Simulation summary

Calculations on Si–Si bond oxidation by H2O2 in the presence of HCl in water (Si(SiH3)(OH)2-SiH3 cluster model of Si) (3 further explicit waters, etchant at 1 mol/L, its parts already together, multistep oxidation) with LC-ωPBE-D3(BJ)/SMD//B3LYP-D4 (remark: this method missed its lab check) yield a free energy of activation ΔG_act (25 °C, max. rise from reactants or any prior minimum) of 106.7 kJ mol⁻¹ and a log10 of the reaction rate per bond in 1/s from the Eyring equation at 25 °C with the preassociated etchant complex at 1 M of -5.9.